compound & symmetry & theory & remark & result \\
\hline
ordered Nb$_{0.8}$Ta$_{0.2}$N & #12 & PET-OMat-S (machine-learned potential) & without LO-TO splitting & highest phonon wavenumber at q = 0 (without LO–TO splitting) 643 cm⁻¹ \\
Ru$_4$Cu$_3$Al$_3$ & #12 & PET-OMAD-S (machine-learned potential) & - & atomic volume 12.8 Å³/atom \\